First-principles data

Q: What does PBE give for the titanium orthosilicate (1 0 0) surface (space group Cmmm, #65) (15.6 Å thick film) (remark: doubtful: it includes the strain energy of another functional's geometry)?
A: The surface energy γ is 0.6 J/m².

Task: estimate the r²SCAN result for the orthorhombic strontium dihydride (0 0 1) surface (18.0 Å thick film).
Answer: surface energy γ 0.6 J/m²

Task: estimate the r²SCAN result for a (1 1 0)-oriented surface of stishovite (silicon(IV) oxide) (space group P4_2/mnm, #136) (8.9 Å thick film).
Answer: ionization potential (IP) 8.1 eV
Experimentally, SiO2 (amorphous) has an ionisation energy of 9.4 eV.

Q: What does HSE06@PBE give for the (010) surface of NaLiAl2O4 (space group C2/m) (4.3 Å film)?
A: The calculated Eg^dir is 4.056 eV.

Q: What does optB88-vdW give for the (100) surface of InAg3 (space group I4/mmm) (6.3 Å film)?
A: The workfunction is 4.2 eV.

Task: estimate the HSEsol result for Sn3GeO8 (space group Cmmm).
Answer: calculated maximum gap around the Fermi energy 2.639 eV and calculated highest occupied to lowest unoccupied eigenvalue gap 2.639 eV

Q: What does LDA give for a (10-10) film of NbN (about 10 Å thick)?
A: The density of states within about 0.2 eV of the Fermi energy is 0.536 states/eV per atom.

Task: estimate the AM05 result for trigonal lithium metaniobate.
Answer: bulk elastic modulus 105 GPa
Experimentally, it has a bulk modulus of 112 GPa.